Simulation summary

diffusion Monte Carlo on cohesion (with LDA's fixed nodes) run on Zr2N2Se (space group #194) finished: E_coh (DMC) = 6.70 eV atom⁻¹
diffusion Monte Carlo on cohesion (with LDA's fixed nodes) run on BaSCl (space group #71) finished: E_coh (DMC) = 4.38 eV atom⁻¹
diffusion Monte Carlo on cohesion (with LDA's fixed nodes) run on ZrNF (space group #14) finished: E_coh (DMC) = 6.732 eV atom⁻¹
diffusion Monte Carlo on cohesion (with LDA's fixed nodes) run on CsBaI3 (space group #62) finished: E_coh (DMC) = 3.41 eV atom⁻¹
diffusion Monte Carlo on cohesion (with LDA's fixed nodes) run on Ba2B10O17 (space group #2) finished: E_coh (DMC) = 6.66 eV atom⁻¹
diffusion Monte Carlo on cohesion (with LDA's fixed nodes) run on CaMgTe2 (space group #166) finished: E_coh (DMC) = 3.54 eV atom⁻¹
diffusion Monte Carlo on cohesion (with LDA's fixed nodes) run on KMgBO3 (space group #198) finished: E_coh (DMC) = 5.47 eV atom⁻¹
diffusion Monte Carlo on cohesion (with LDA's fixed nodes) run on Sr2(CN2)F2 (space group #164) finished: E_coh (DMC) = 5.58 eV atom⁻¹
diffusion Monte Carlo on cohesion (with LDA's fixed nodes) run on rock salt BaO finished: E_coh (DMC) = 5.04 eV atom⁻¹ [experimental value: cohesive energy = 5.1 eV per atom (heats of formation)]
diffusion Monte Carlo on cohesion (with LDA's fixed nodes) run on SbPS4 (space group #2) finished: E_coh (DMC) = 3.226 eV atom⁻¹
diffusion Monte Carlo on cohesion (with LDA's fixed nodes) run on ZnBeSe2 (space group #122) finished: E_coh (DMC) = 3.39 eV atom⁻¹
diffusion Monte Carlo on cohesion (with LDA's fixed nodes) run on BaCa2P2 (space group #164) finished: E_coh (DMC) = 3.84 eV atom⁻¹
diffusion Monte Carlo on cohesion (with LDA's fixed nodes) run on beta-MgSO4 finished: E_coh (DMC) = 4.71 eV atom⁻¹ [experimental value: MgSO4 (phase not stated): cohesive energy = 4.668 eV per atom (from formation enthalpy)]
diffusion Monte Carlo on cohesion (with LDA's fixed nodes) run on Na2CuAs (space group Cmcm) finished: E_coh (DMC) = 2.54 eV atom⁻¹
diffusion Monte Carlo on cohesion (with LDA's fixed nodes) run on Ba2SiS4 (space group #62) finished: E_coh (DMC) = 4.80 eV atom⁻¹
diffusion Monte Carlo on cohesion (with LDA's fixed nodes) run on Sr2(CN2)Cl2 (space group #12) finished: E_coh (DMC) = 5.14 eV atom⁻¹
diffusion Monte Carlo on cohesion (with LDA's fixed nodes) run on BaSF (space group #64) finished: E_coh (DMC) = 4.81 eV atom⁻¹
diffusion Monte Carlo on cohesion (with LDA's fixed nodes) run on RbCaBr3 (space group #62) finished: E_coh (DMC) = 3.69 eV atom⁻¹
diffusion Monte Carlo on cohesion (with LDA's fixed nodes) run on Y4Zr3O12 (space group #2) finished: E_coh (DMC) = 7.52 eV atom⁻¹
diffusion Monte Carlo on cohesion (with LDA's fixed nodes) run on Ca3SbP (space group #221) finished: E_coh (DMC) = 3.41 eV atom⁻¹
diffusion Monte Carlo on cohesion (with LDA's fixed nodes) run on SrCaSi (space group Pnma) finished: E_coh (DMC) = 3.25 eV atom⁻¹
diffusion Monte Carlo on cohesion (with LDA's fixed nodes) run on Rb3ScF6 (space group #225) finished: E_coh (DMC) = 4.713 eV atom⁻¹
diffusion Monte Carlo on cohesion (with LDA's fixed nodes) run on rock salt SrTe finished: E_coh (DMC) = 4.10 eV atom⁻¹ [experimental value: cohesive energy = 660 kJ/mol, or 3.42 eV per atom (heats of formation)]
diffusion Monte Carlo on cohesion (with LDA's fixed nodes) run on K3I2Br (space group P-3m1) finished: E_coh (DMC) = 2.98 eV atom⁻¹